Computed values

* BaSi2O2N2 (space group Pbcn), Ba migration by the vacancy mechanism, charge: 2, path: the easiest: r2SCAN on a learned potential's paths activation barrier for hopping 0.74 eV
* CaGeO3 wollastonite (space group P-1), Sb on Ge's site, site 2i at 0.23 0.11 0.32: r2SCAN with HSE06 band edges (+1/0) charge transition level above the VBM 3.05 eV, (+1/0) charge transition level below the CBM 2.38 eV, (0/−1) charge transition level above the VBM 3.37 eV, (0/−1) charge transition level below the CBM 2.05 eV
* LaSb2 (space group Cmce), (110) slab, top layer LaSb (out of LaSb2), then Sb (out of LaSb2) and LaSb2: r2SCAN+rVV10 azimuthally averaged tensile surface stress 1.1 N/m
* Ba2La2ZnW2O12 (space group R-3), (01-12) surface, ending in O over La: r²SCAN energy of filled surface states above the top of the valence band 0.36 eV, azimuthally averaged tensile surface stress 0.2 N/m
* CH5B9Br5Cs (space group P4/nmm), (001) slab, top layer H, then C, 4 H, 4 B and 4 B: r2SCAN+rVV10 surface energy 0.1 J/m2
* Al17O21N3 (space group P1), nitrogen-on-aluminum antisite defect (NAl), at (0.74, 0.37, 0.51), Wyckoff 1a: r2SCAN with HSE06 band edges (remark: further charges may be stable) PL FWHM (300 K, hole capture, initial charge -1) 0.96 eV
* MgAl2Se4 (space group R-3m), selenium-on-aluminum antisite defect (SeAl): r2SCAN+rVV10 with HSE06 band edges (remark: further charges may be stable) no-phonon line energy for electron trapping by the defect in charge state 0 1.33 eV, relaxation energy E_rel (electron capture, initial charge 0) 0.58 eV, average phonon energy for electron capture in charge state 0 26 meV, S (Huang–Rhys, lower bound) for e⁻ capture at q = 0 22.5, classical CC-diagram barrier to nonradiative electron trapping by a defect of charge 0 0.25 eV, PL band maximum ħω_max for radiative capture of a CBM electron in charge state 0 0.76 eV
* Cu3TeS3Cl (space group R3m), (11-20) slab, top layer Cu, then 2 S, from the bulk band edges: r²SCAN ionisation energy 5.6 eV
* D03 FeCo3, (110) slab, top layer FeCo3, then FeCo3: r²SCAN magnetic moment within the atomic spheres of the uppermost Fe atoms 3.15 μ_B, magnetic moment within the atomic spheres of the uppermost Co atoms 2.03 μ_B
* tarapacaite (K2CrO4), neutral chromium vacancy (VCr), under chromium-rich conditions: r²SCAN formation energy E_f 10.2 eV
* MgCd3Te4 (space group P-43m), lithium dopant on a magnesium site (LiMg): r2SCAN+rVV10 with HSE06 band edges (remark: further charges may be stable) number of unpaired electrons (q = 0) 1, number of unpaired electrons (q = -1) 0.00
* BaSn2S4 (space group Pnma), (100) slab, top layer S, then 2 Sn, from the bulk band edges: HSE06 CBM depth below vacuum 3.7 eV